Computed values

Al3Sc (Pm-3m), Be migration by the vacancy mechanism, on Al's site, paired with a vacancy of Al by DFT-r2SCAN -> Bader atomic charge of beryllium in the transition-state configuration -0.07 e, magnetic moment of Be at the transition state 0 Bohr magnetons, saddle-point relaxation volume -2.6 Å^3, shortest Be-Al interatomic distance at the saddle point 2.73 Å, shortest Be-Sc interatomic distance at the saddle point 2.83 Å
amorphous Ga2O3, O atom (bonded to 3 Ga; 2.09 Å from the defect) at an O vacancy holding one H (charge -1; as H on metal; the missing O was bonded to 3 Ga; nearest metals Ga at 1.4 Å, Ga at 1.7 Å, Ga at 2.1 Å, Ga at 3.1 Å and Ga at 3.5 Å) by DFT-r2SCAN (remark: not checked against measurements; a learned potential made the glass; metals trap two of the electrons; without the cell's charged background, about 0.2 eV higher per unit of positive charge; with the core hole its sign may differ) -> initial-state O 1s core-level shift (CLS) from the mean O binding energy in the defect-free film -0.29 eV, initial-state oxygen 1s core-electron binding energy minus that of the same atom without the defect 0.27 eV
amorphous oxide with a metal composition of In:Ga:Zn = 2:1:3, O atom (bonded to 1 In and 2 Zn at 1.87 to 2.10 Å), defect-free, melt-quenched sample 4 by HSE06 on r2SCAN geometries (remark: such values missed their lab check; a learned potential made the glass) -> C_Q (e²qQ/h) of ¹⁷O 4.27 MHz
V<sub>2</sub>AlC (vanadium aluminum carbide) (P6<sub>3</sub>/mmc), Ga diffusion by exchange with a vacancy, on the Al sublattice, in a pair with one Al vacancy by PBEsol on r2SCAN geometries (remark: not checked against measurements) -> solute–vacancy binding energy (positive = attractive) 0.06 eV